When Sn substituting for Co at the coincidence interface of Si-terminated CoSi2(111) with two sheets of graphene (minimum-energy site, area per solute 1.10 nm², surface cells matched 3:7, θ = 10.9°, ε_graphene = 0.1% and 0.1%) is calculated with r2SCAN+rVV10 (remark: an idealized interface, with no sites tried inside the graphene), the d_min(Sn-Si) at the Sn solute is 2.57 angstrom, the d_min(Sn-C) at the Sn solute is 3.25 angstrom, the Q_Bader(Sn solute) is 0.15 e and the Sn solute Voronoi volume is 20.1 Å^3.